First-principles data

SnHfBr6 [C2/m] / rev-vdW-DF2 / volume: 33.1 Å^3/atom
PbCa [P4/mmm, no. 123], (110) surface, d_slab = 15.1 Å / DFT-LDA / WF: 3.24 eV
Rh7Sc4Ge6 [Im-3m, no. 229], substitutional Bi on the Ge site, doped with 8.33% bismuth / HSE06 hybrid DFT / average DOS within approximately ±0.4 eV of the Fermi level: 0.316 states/eV per atom
Cu7Ag [P2/m, no. 10] / r2SCAN meta-GGA / a: 4.472 Å / unit-cell parameter b: 2.603 Å / cell parameter along the c axis: 8.556 Å